DFT results

La2Mn2CGa2 [C2/m]; DFT (PBEsol); avg. NN distance at the Ga site (3 neighbors): 2.446 Å